Calculated properties

Q: What does r²SCAN give for tetragonal LuIr4B4 (lutetium iridium boride) (space group P42/nmc)?
A: The enthalpy of formation is -0.53 eV/atom.

Q: What does r2SCAN+U give for AgCoF3 (space group P21/m)?
A: The net magnetization is 0.00 μ_B/atom.

Task: estimate the r2SCAN+rVV10 result for monoclinic PtPoI8 (space group C2).
Answer: net magnetization 0.00 μ_B/atom

Q: What does r2SCAN+rVV10 give for RbNbCl3 (space group P63/mmc)?
A: The atomic volume is 25.7 Å³ per atom.